Task: estimate the r²SCAN on r²SCAN+rVV10 geometries result for a surface Zn atom (bonded to 3 O, and to F of the adsorbate; 1.4 Å below the adsorbate-free surface's top heavy atom) beside intact adsorbed MoF6 on hydroxyl-terminated wurtzite ZnO(0001) with bridging OH at a surface density of 5.6 nm⁻² (adsorbate coverage of 0.92 per nm²) (remark: the slab has an unscreened polarization field; partly dissociated, with a bond stretched by over 18%; a bond of the surface opens).
Answer: Bader atomic charge q(Zn) in the electronic ground state 1.35 e and final-state Bader charge of Zn, including the core-hole charge 1.97 e

Task: estimate the r²SCAN result for interstitially incorporated Zn in amorphous Ru80P20 (optimized from starting points in the largest free-volume pockets, avg. over sites) (remark: a learned potential made the glass).
Answer: Bader charge of Zn at its equilibrium site 0.40 e, Zn Bader volume at the local minimum 10.0 Å³, local moment on the Zn atom at its resting site 0 Bohr magnetons and nearest-neighbor distance of Zn in the relaxed structure 2.43 angstrom

Q: What does r²SCAN on r²SCAN+rVV10 geometries give for a surface Zn atom (bonded to 3 S, and to Br of the adsorbate; 2.0 Å below the adsorbate-free surface's top heavy atom) beside reacted HBr (split into Br (on Zn) and H (on S)) on zb-ZnS(110) with one H2S per outermost Zn, 1/3 dissociated into SH + H (adsorbate coverage of 0.82 per nm²) (remark: the surface is metastable, as it has a lower form; other products may be lower)?
A: The Bader atomic charge q(Zn) in the electronic ground state is 0.95 e and the final-state Bader charge of Zn, including the core-hole charge is 1.44 e.

Q: What does r²SCAN give for H_i in ZnSe (zinc selenide) (charge state -1)?
A: The average partial charge from Bader analysis of 3 zinc atoms 4.7 Å away from the defect center is 0.80 e.

Task: estimate the r²SCAN result for Zn_Mo in Mo2C (dimolybdenum carbide) [Pbcn].
Answer: net Bader charge of zinc 0.57 e, atomic magnetic moment of zinc 0 Bohr magnetons, defect relaxation volume -0.5 Å³, nearest Zn–C separation 2.16 angstrom and nearest Zn–Mo separation 2.75 angstrom

Task: estimate the r²SCAN on r²SCAN+rVV10 geometries result for a Zn atom (in C2H5Zn; bonded to C, and to 3 Ta of the surface) of reacted ZnEt2 (split into C2H5Zn (on Ta) and C2H5 (on Ta)) on bare Ta(110) slab (adsorbate coverage of 0.81 per nm²) (remark: other products may be lower).
Answer: Bader atomic charge q(Zn) in the electronic ground state 0.08 e, final-state Bader charge of Zn, including the core-hole charge 0.21 e and increase in the adsorbate's Bader electron population with the core hole (an overestimate of the charge transfer) 0.91

Task: estimate the r²SCAN result for As_Ga–Zn_Ga in GaAs (gallium arsenide) (charge -1, atom: Zn with 4 As at 2.43 to 2.46 Å, part of the defect).
Answer: ground-state q_Bader(Zn) 0.56 e

Q: What does r²SCAN give for interstitial Zn in HfC [Fm-3m]?
A: The net Bader charge of zinc is 0.41 e, the atomic magnetic moment of zinc is 0 Bohr magnetons, the defect relaxation volume is 17.7 Å³, the nearest Zn–C separation is 2.03 angstrom and the nearest Zn–Hf separation is 2.32 angstrom.

Q: What does r²SCAN on r²SCAN+rVV10 geometries give for a Zn atom (in C2H5Zn; bonded to C, and to 2 N of the surface) of reacted ZnEt2 (split into C2H5Zn (on N) and C2H5 (on Si)) on clean β-Si3N4(10-10) surface (adsorbate coverage of 0.76 per nm²) (remark: other products may be lower)?
A: The Bader atomic charge q(Zn) in the electronic ground state is 0.96 e, the final-state Bader charge of Zn, including the core-hole charge is 1.51 e and the increase in the adsorbate's Bader electron population with the core hole (an overestimate of the charge transfer) is 0.24.